Simulation summary

Within HSE, trigonal Mg₅As₂Te₂ (space group P3̄m1) is found to have a theoretical band gap of 1.49 eV.